Simulation summary

Compound & Space group & System & Method & Remark & Result \\
\hline
amorphous InGaZnO4 & - & O atom (of a hydroxyl; neighbours Ga at 1.95 Å (which has 4 O), Ga at 1.95 Å (5 O); H at 0.976 Å; 0.98 Å from the defect) at interstitial H (charge -1; as a hydroxyl; nearest metals Ga at 2.4 Å, Ga at 2.5 Å, Zn at 2.8 Å, Ga at 2.9 Å and Ga at 3.1 Å) & r²SCAN ΔSCF & a learned potential made the glass; metals trap two of the electrons, and in HSE06 such forms are almost never as stable as charge +1; without the cell's charged background, about 0.2 eV higher per unit of positive charge & core-level O 1s binding-energy shift (relative to its element's mean in the defect-free film) 2.18 eV \\
C15b SnCu4Mg & - & r2SCAN structure & LAK + Boltzmann transport with a constant relaxation time & the same calculation in r2SCAN missed its lab check on Hall coefficients for a constant mean free path; the mean Hall coefficient's sign depends on the scattering that is assumed & ordinary weak-field Hall coefficient at 295 K (negative if electron-like) -2.71 ×10⁻¹⁰ m³/C \\
the aqueous cleavage of the Ge-Ge bond of GeH2(OH)-GeH3 (a cluster model of germanium) by F⁻ & - & 3 further explicit waters, etchant at 1 mol/L, an alternative to the lowest path found, associative path & LC-ωPBE-D3(BJ)/SMD//B3LYP-D4 & this method missed its lab check; rough, as a constrained structure stands in for a saddle; ωB97M-V's barriers for Ge and SiGe are far above those from measured etch rates & Gibbs energy barrier at 25 °C (largest rise from the reactants or any minimum reached first) 139.6 kJ/mol \\
clean Ru(0001) surface & - & methoxytrimethylsilane adsorbed, 1.01 nm² cell & optB88-vdW//r²SCAN+rVV10 & not checked against measurements & molecular adsorption energy (negative if bound) -0.81 eV \\
[Cu(H2O)4]⁺(aq) + CH2N5⁻(aq) ⇌ [Cu(CH2N5)(H2O)](aq) + 3 H2O & - & ligand, in any protonation state: 5-aminotetrazolate & DLPNO-CCSD(T)/CBS//B3LYP-D4 plus ωB97M-V/SMD solvation with no outer waters & the same calculation in ωB97M-V/SMD missed its lab check; the method's mean absolute error on like measurements is 9.5 log units & log10 of the binding constant at 25 °C 13.9 \\
intermediate structure of parallel bilayer WS2 halfway between the AbA BcB and AbA CaC configurations & - & sites lettered from the bottom, anions in capitals, in an applied vertical field D/ε0, positive upward, atoms held fixed & r²SCAN+rVV10 & not checked against measurements & energy relative to AbA BcB stacking at 2 V/nm 13.27 meV per unit cell \\
α-cristobalite SiO2(101) surface with 4.9 single silanol groups per nm² & - & N atom (in C2H9N2Si; bonded to H, N and Si) of the adsorbed product of the step O-SiMe2(NMe2)* + N2H4 → O-SiMe2(NHNH2)* + HNMe2 (earlier: SiMe2(NMe2)2 binds at O-H and loses NMe2 as HNMe2), coverage 0.61 per nm² & HSE06 ΔSCF on r²SCAN+rVV10 geometries & its lab check passed, but had no case like this; the product may have lower forms & core-level N 1s binding energy (from the vacuum level of the adsorbate-free surface, calibrated to one measured line) 405.03 eV \\
Ge substituting for W in free-standing monolayer 2H-WSe2 & - & - & hybrid DFT (HSE06) & a lower bound, as the guest's own compounds aren't counted; not checked against measurements & formation energy when neutral (W-rich, with Ge from diamond-structure Ge) 4.61 eV; formation energy when neutral (Se-rich, with Ge from diamond-structure Ge) 2.67 eV \\
a-InZnO (In:Zn = 5:1) & - & In atom (bonded to 4 O at 2.01 to 2.13 Å), defect-free, quenched sample 1 & LAK on r²SCAN geometries & such values missed their lab check, which had only other elements; a learned potential made the glass & quadrupole coupling C_Q of ¹¹⁵In 307 MHz \\
amorphous Al2O3 with 7.2 OH per 100 Å² of surface & - & bis(cyclopentadienyl)dihydridomolybdenum adsorbed on a full inhibitor layer of acetic acid (bound by AcOH + OH* → C2H3O2* + H2O; 5.4 per nm²), 1.11 nm² cell & optB88-vdW//r²SCAN+rVV10 & not checked against measurements; one patch of a glass that a learned potential made; the reference layer relaxed to a lower form; the slab has a lower form & molecular adsorption energy (negative if bound) -0.79 eV \\
gas-phase reaction Ni(PF3)2 → Ni(PF3) + PF3 & - & - & ωB97M-V//PBE0-D3(BJ) & this method missed its lab check & bond dissociation enthalpy at 298 K 146.0 kJ/mol; Gibbs energy of reaction at 298 K and 1 bar 102 kJ/mol; Gibbs energy of reaction at 500 K and 1 bar 70 kJ/mol; Gibbs energy of reaction at 700 K and 1 bar 38 kJ/mol \\
Ga and Lu co-doped wurtzite AlN (16.7% and 16.7% of cation sites, respectively) & - & stress-free, one quasi-random Al32Ga8Lu8N48 cell & DFT-PBEsol & - & static permittivity perpendicular to c (at fixed strain) 9.45; static permittivity along c (at fixed strain) 11.42 \\
first intermediate in the aqueous cleavage of the Si-N bond of Si(NHSiH3)F2-NHSiH3 (a cluster model of silicon nitride) by water & - & 3 further explicit waters, in pure water, associative path; at this point: adduct & ωB97M-V/SMD//B3LYP-D4 & - & Si-N Wiberg bond order (bond to the leaving group) 0.73; intrinsic atomic orbital charge on the central Si 1.87 e; intrinsic atomic orbital charge on the leaving N -1.18 e; Si-O Wiberg bond order (new bond) 0.40 \\
Ga-site Ti with added H close to the a-Al2O3/a-InGaZnO4 interface & - & 2.2 Å into the amorphous InGaZnO4 from interface 1 & hybrid DFT (HSE06) & one site in one model; not checked against measurements & passivation reaction energy (negative if exothermic) exchanging atoms with H2 molecules (Fermi level at mid-gap of amorphous InGaZnO4) -1.91 eV \\
Rh & Fm-3m & free-standing 0.27 nm thick (110) film, 2 atomic layers & DFT (r2SCAN) & - & density of states at the Fermi level 1.21 states/(eV atom) \\
H substituting for O in a stack of amorphous HfO2 sandwiched between Ti3AlC(001) electrodes & - & 1.8 Å from the electrode's outer plane at interface 1, at a site bonded to 1 Al + 2 Hf, 7.2×10¹³ per cm² & DFT (r2SCAN) & one site in one model; not checked against measurements & formation energy at the electrode's Fermi level (against H2 molecules and O2 molecules) 5.36 eV \\
interstitial Ca in a-SiOₓ with stoichiometry parameter x = 1.5 & - & mean over cells' lowest sites & HSE06 on r²SCAN geometries & not checked against measurements; the glass is a bond-switching model; charge or spin leaves the guest in some cells & transition level above valence band (+1/0) 2.26 eV \\
α-PbO2-type TiO2 with 2 W for Ti and 1 Ti vacancy in 8 formula units & - & lowest arrangement found, stress-free, space group P1 & HSE06 on r²SCAN+rVV10 geometries & not checked against measurements; the α-PbO2-type cell's phonons weren't tested & calculated band gap 4.11 eV \\
a-In–Ga–Zn–O with cation ratio In:Ga:Zn = 1:3:6 & - & Ga atom (bonded to 4 O; 3.27 Å from the defect) at an O vacancy (charge 0; the missing O was bonded to 1 In and 2 Zn; nearest metals Zn at 1.6 Å, Zn at 1.7 Å, In at 1.9 Å, Zn at 3.0 Å and Zn at 3.0 Å) & DFT (r2SCAN) & such values missed their lab check; a learned potential made the glass & quadrupole coupling C_Q of ⁷¹Ga 8.6 MHz; field-gradient asymmetry η 0.21 \\
reaction AlCpI* → AlI* + (Cp)* on Al-terminated θ-CuAl2(001) & - & - & rev-vdW-DF2 & - & Al-C distance in the transition state (breaking bond) 3.01 Å; magnitude of the transition state's imaginary frequency (rigid slab) 17 cm-1; net Bader charge on the adsorbate in the transition state -1.90 e; zero-point correction to the forward barrier -0.06 eV \\
dissociation step *CH3CC → *CH3C + *C on the (111) facet of Ir & - & - & harmonic transition-state theory on rev-vdW-DF2 & this method missed its lab check on barriers; the saddle has no imaginary mode on a rigid slab; the barrier may be too low, as DFT didn't follow the whole path & log10 of the forward rate constant in s⁻¹ (200 °C) 5.7; log10 of the forward rate constant in s⁻¹ (300 °C) 6.9; log10 of the forward rate constant in s⁻¹ (400 °C) 7.8; log10 of the backward rate constant in s⁻¹ (300 °C, per site at unit coverages) 0.6 \\
one Cl-for-Si substitution 0.5 Å deep in tetragonal WSi2(112) with Si termination & - & Cl relaxes off the site & RPBE on rescaled rev-vdW-DF2 geometries & the same calculation in rev-vdW-DF2 missed its lab check on pure metals; a whole plane shifted sideways, so it may depend on the slab's size; metastable, as the impurity lies lower away from the site & substitution energy (Cl taken from gaseous HCl minus ½ H2, Si returned to solid Si) 0.06 eV; segregation energy (from the like site 4.4 Å deep, negative if this site is favored) -4.49 eV \\
polar orthorhombic (Pca21) HfO2 with Al on 6.25% of the cation sites and compensating vacancies on 1.56% of the O sites & - & (001) film at +1% biaxial strain, one quasi-random Hf30Al2O63 cell, uniform polarization reversal with oxygen crossing the cation planes, through Pbcm & r²SCAN+rVV10 & this method missed its lab check; real films switch at far lower fields & intrinsic coercive field from the path's steepest slope (forward) 19.9 MV/cm; intrinsic coercive field from the path's steepest slope (backward) 16.3 MV/cm \\
a-GaZnO (Ga:Zn = 1:1) & - & Ga atom (neighbours O at 1.78, 1.83, 1.84 and 1.87 Å; nearest metal Ga at 3.00 Å; 4.94 Å from the defect) at an O vacancy holding one H (charge 0; as H on metal; the missing O was bonded to 2 Ga and 2 Zn; nearest metals Zn at 1.9 Å, Ga at 2.1 Å, Ga at 2.1 Å, Zn at 2.3 Å and Zn at 3.2 Å) & HSE06 on r²SCAN geometries & not checked against measurements; a learned potential made the glass; this method's Ga and In couplings were 30 to 70% too small in two measured radicals; the isotropic part lacks core polarization; this form is never the stable one in HSE06 & isotropic ⁶⁹Ga hyperfine coupling -30.9 MHz; principal ⁶⁹Ga hyperfine value (smallest in size) -30.1 MHz; principal ⁶⁹Ga hyperfine value (middle in size) -30.9 MHz; principal ⁶⁹Ga hyperfine value (largest in size) -31.8 MHz \\